First-principles data

Crystal  Symmetry  Case  Functional  Remark  Net moment [μB per atom]
VMnIrNi  Pmmm, No. 47  uniaxial strain ∥ [100]: -1%  PBEsol  doubtful  0.32
NbIrCo4  F-43m, No. 216  -  LDA  -  0.89